Within LDA, gamma-ZrH in P42/mmc is found to have a N(E) within ~0.2 eV of E$_{F}$ of 0.552 states/eV per atom.
Within PBEsol, a neutral H interstitial in BaTiO3 in C2/m (30-atom cell, from the pure elements) is found to have a formation enthalpy of 0.57 eV.